First-principles data

HSE06+D3(BJ) run on Ba1 H4 O4 P2 (Ccce), +1% strain along [001], no Poisson relaxation finished: calculated bandgap = 6.52 eV
PET-OMAD-S (machine-learned potential) run on PbSn2CdS4 (P2/m) finished: bulk modulus = 61 GPa
GGA-PBEsol run on Co3 Nb1 (I4/mmm) finished: formation enthalpy = -0.13 eV/atom [measured: Co3 Nb1 (phase not stated): formation enthalpy -14.1 kcal/mol, or -0.153 eV/atom (298 K)]
LDA run on As1 Sc4 Te4 (C2/m) finished: average DOS within approximately ±0.2 eV of the Fermi level = 0.306 states/eV per atom
MACE-MPA-0 (machine-learned potential) run on Mg1 S3 Te3 Zn5 (P3m1) (remark: without LO-TO splitting) finished: highest Γ-point phonon frequency = 340 1/cm
HSE06+D3 run on C52H46Se4 (P-1) finished: density = 1.408 g/cc, mean nearest-neighbour (NN) spacing = 1.159 Å, cell length a = 9.075 Å, lattice parameter b = 10.83 Å, c = 12.04 Å, avg. 1NN shell distance (Se site) = 1.795 Å
SCAN+rVV10 run on C2Cl4N3P (Cmcm) (remark: doubtful) finished: effective mass of electrons = 4.99 m0
GGA-PBEsol run on Cd2 Cu1 V1 (P4/mmm), with the lattice vectors of VCuGa2 (remark: doubtful: a control may not isolate what it is meant to, or may not be quite as described) finished: second-order elastic constant C44 = 165.3 GPa